Calculated properties

Calculations on Y₂(SO₄)₃ (yttrium sulfate) (No. 60) with DFT-r2SCAN yield a CBM effective mass of 4.30 m0. With DFT-r2SCAN, we obtain for TlSc₂IO₈ (No. 65) a CBM effective mass of 0.37 m0. Calculations on the cesium thallium cobalt chloride CsTlCoCl₄ (No. 11) with r2SCAN+U+rVV10 yield a CBM effective mass of 49.00 m0. With r2SCAN+rVV10, we obtain for C₁₄H₁₇N₃O₅ (No. 2) a CBM effective mass of 19.00 m0. With r2SCAN+U, we obtain for CaFeO2Cl (C2/m) a CBM effective mass of 40.00 m0. Calculations on the strontium molybdenum oxide Sr₃MoO₆ (No. 14) with DFT-r2SCAN yield a CBM effective mass of 1.20 m0. Calculations on NASICON-type silver zirconium phosphate with DFT-r2SCAN yield a CBM effective mass of 4.90 m0. Calculations on the potassium copper magnesium fluoride K₃CuMg₂F₉ (No. 12) with DFT-r2SCAN yield a CBM effective mass of 40.00 m0.